DFT results

amorphous InGaZnO4 of low density (5.24 g/cm³), O atom (bonded to 1 In, 1 Ga and 1 Zn; 3.76 Å from the defect) at an O vacancy (charge +2; the missing O was bonded to 1 Ga and 2 Zn; nearest metals Zn at 1.9 Å, Zn at 2.0 Å, Ga at 2.2 Å, Zn at 3.3 Å and Ga at 3.5 Å)
functional: LAK on r2SCAN geometries
remark: such values missed their lab check; a learned potential made the glass
¹⁷O quadrupolar coupling constant C_Q: 2.75 MHz